First-principles data

α-quartz SiO₂(101̄0) with 7.6 × 10¹⁴ vicinal silanols cm⁻², etch step (*O)3SiF + H2O(g) → (*O)2SiF(OH) + *OH (H2O breaking the Si-O back bond), A_cell = 1.31 nm² by HSE06-D3(BJ)//r2SCAN+rVV10 with a CCSD(T) cluster correction (remark: not checked against measurements) → adsorption energy before reaction (negative if bound) -0.76 eV, reaction energy (from the separated reactants to the product) -0.16 eV
hydrogen-terminated silicon (111) with one Si-H bond per top-layer atom, etch step (*Si)GeH2Cl + H2O(g) → *SiH + GeH2Cl(OH)(g) (H2O breaking the last Ge-Si back bond), A_cell = 1.15 nm² by r2SCAN+rVV10 (remark: not checked against measurements) → adsorption energy before reaction (negative if bound) -0.24 eV, reaction energy (from the separated reactants to the separated products) 0.26 eV, reaction energy (from the separated reactants to the adsorbed products, before desorption) 0.07 eV, desorption energy of the gaseous product 0.18 eV
hydrogen-terminated germanium (110) with one Ge-H bond per top-layer atom, etch step (*Ge)(*GeH)2Ge(CH3) + H2O(g) → (*Ge)(*GeH)Ge(CH3)(OH) + *GeH2 (H2O breaking the Ge-Ge chain bond), A_cell = 1.36 nm² by HSE06-D3(BJ)//r2SCAN+rVV10 (remark: not checked against measurements) → adsorption energy before reaction (negative if bound) -0.18 eV, reaction energy (from the separated reactants to the product) 1.54 eV, reaction energy (from the separated reactants to the product, at the best site found) 1.41 eV